When gaseous Al(O2CH)2 (name: bis(formato)aluminium) is calculated with binary-encounter-Bethe (BEB) theory on G0W0 levels//ωB97X-D3(BJ) (remark: not checked against measurements), the total electron ionization cross section at 8 eV is 0.0163 Å², the total electron ionization cross section at 10 eV is 0.325 Å², the total electron ionization cross section at 12 eV is 0.603 Å², the total electron ionization cross section at 15 eV is 1.55 Å², the total electron ionization cross section at 20 eV is 3.74 Å² and the total electron ionization cross section at 30 eV is 7.52 Å².